Calculated properties

| compound | space group | case | method | result |
|---|---|---|---|---|
| ordered KSn₀.₅Ge₀.₅Cl₃ | #6 | -0.75% isotropic strain within the (100) plane | r²SCAN | maximum first-shell bond length around chlorine 2.562 Å |
| LuYCl₆ | #5 | -1% uniaxial deformation along [100] | PBE+D3(BJ) | maximum first-shell bond length around chlorine 2.642 Å; average Poisson strain 0.322 % |
| ScTaSb2Cl2 | P2/m | at 4 GPa | PBE+D3(BJ) | maximum first-shell bond length around chlorine 2.528 Å; volumetric strain -7.671 % |
| SnCsClI₂ | #47 | -0.5% uniaxial deformation along [010] | GGA-PBE | maximum first-shell bond length around chlorine 2.753 Å |
| KO₃Cl | #62 | - | r²SCAN | maximum first-shell bond length around chlorine 1.490 Å |
| HfBaGe₂Cl | #9 | -1.2% uniaxial deformation along [100] | r²SCAN | maximum first-shell bond length around chlorine 2.627 Å; average Poisson strain 0.274 % |
| HfZrCl8 | P-1 | - | PBE+D3(BJ) | maximum first-shell bond length around chlorine 2.681 Å |
| Ga2AsCl | Pmn21 | +2% biaxial strain in the (001) plane | GGA-PBEsol | maximum first-shell bond length around chlorine 2.589 Å; (001) out-of-plane strain -1.957 % |
| ordered CsPbCl₁.₅Br₁.₅ | #8 | -1.6% isotropic strain within the (100) plane | DFT-LDA | maximum first-shell bond length around chlorine 2.850 Å; (100) out-of-plane strain 1.778 % |
| Cu₂Ag₃Cl₅ | #12 | -1% isotropic strain within the (010) plane | GGA-PBEsol | maximum first-shell bond length around chlorine 2.696 Å |
| ordered Ba₀.₅Sr₀.₅FCl | #74 | +0.75% uniaxial deformation along [001] | r²SCAN | maximum first-shell bond length around chlorine 3.671 Å; average Poisson strain -0.255 % |
| arsenic trichloride | #19 | -3% uniaxial deformation along [001] | r²SCAN+D3(BJ) | maximum first-shell bond length around chlorine 2.198 Å; average Poisson strain 0.910 % |
| La₂NCl₃ | #72 | +0.5% isotropic strain within the (001) plane | GGA-PBEsol | maximum first-shell bond length around chlorine 3.761 Å; (001) out-of-plane strain -0.247 % |
| CuAlCl2Br2 | Cm | -2% uniaxial strain along [010] | PBE+D3(BJ) | maximum first-shell bond length around chlorine 2.357 Å; average Poisson strain 0.466 % |
| ordered Cs₀.₇₅Rb₀.₂₅Cl | #65 | +2% uniaxial deformation along [010] | GGA-PBE | maximum first-shell bond length around chlorine 4.317 Å; average Poisson strain -0.275 % |
| InAuCs₂Cl₆ | #31 | - | GGA-PBE | maximum first-shell bond length around chlorine 2.746 Å |
| cesium strontium chloride | #1 | - | GGA-PBE | maximum first-shell bond length around chlorine 2.860 Å |
| Ag₅PS₄Cl₂ | #38 | -1.6% isotropic strain within the (010) plane | GGA-PBE | maximum first-shell bond length around chlorine 2.646 Å; (010) out-of-plane strain 1.449 % |
| Cs2Cu2Cl3Br3 | Cm | +1.6% uniaxial strain along [010] | GGA-PBEsol | maximum first-shell bond length around chlorine 2.514 Å |
| aluminum chloride | #12 | +1% isotropic strain within the (001) plane | PBE+D3(BJ) | maximum first-shell bond length around chlorine 2.337 Å; (001) out-of-plane strain -0.259 % |
| manganese(II) chloride | #12 | -2% isotropic strain within the (001) plane | rev-vdW-DF2 | maximum first-shell bond length around chlorine 2.513 Å; (001) out-of-plane strain 1.533 % |
| VInP₂Cl₂ | #6 | -0.5% isotropic strain within the (100) plane | rev-vdW-DF2 | maximum first-shell bond length around chlorine 2.507 Å; (100) out-of-plane strain 0.625 % |
| In₄P₃Cl₃ | #2 | -1% isotropic strain within the (001) plane | PBE+D3(BJ) | maximum first-shell bond length around chlorine 2.847 Å; (001) out-of-plane strain 0.646 % |
| ordered Hf₀.₅Ti₀.₅Br₂.₅Cl₁.₅ | #1 | - | PBE+D3(BJ) | maximum first-shell bond length around chlorine 2.595 Å |